First-principles data

Calculations on an In atom (bonded to 5 O; to 4 O without the defect; 2.59 Å from the defect) at interstitial H (charge +1; as a hydroxyl; nearest metals Ga at 2.3 Å, Zn at 2.5 Å, In at 2.6 Å, Ga at 3.0 Å and In at 3.2 Å) in amorphous indium gallium zinc oxide with an atomic ratio of In:Ga:Zn = 2:3:1 with DFT (r2SCAN) (remark: such values missed their lab check, which had only other elements; a learned potential made the glass) yield a ¹¹⁵In C_Q of -215 MHz and an asymmetry ηQ of the quadrupole coupling tensor of 0.80.

With LAK on r2SCAN geometries, we obtain for an In atom (bonded to 6 O; 2.87 Å from the defect) at interstitial H (charge -1; as a hydroxyl; nearest metals Zn at 2.3 Å, In at 2.5 Å, In at 2.7 Å, In at 2.8 Å and In at 2.9 Å) in amorphous indium zinc oxide with an atomic In:Zn ratio of 2:1 (remark: such values missed their lab check, which had only other elements; a learned potential made the glass; it may ionize in a larger cell; metals trap two of the electrons, and in HSE06 such forms are almost never as stable as charge +1) a ¹¹⁵In C_Q of -153 MHz.

Calculations on an In atom (bonded to 6 O; to 5 O without the defect; 3.76 Å from the defect) at an O vacancy (charge +2; the missing O was bonded to 2 In and 2 Zn; nearest metals Zn at 2.2 Å, In at 2.3 Å, In at 2.5 Å, Zn at 2.5 Å and In at 3.4 Å) in amorphous indium gallium zinc oxide with an atomic ratio of In:Ga:Zn = 10:1:1 with LAK on r2SCAN geometries (remark: such values missed their lab check, which had only other elements; a learned potential made the glass) yield a ¹¹⁵In C_Q of -263 MHz.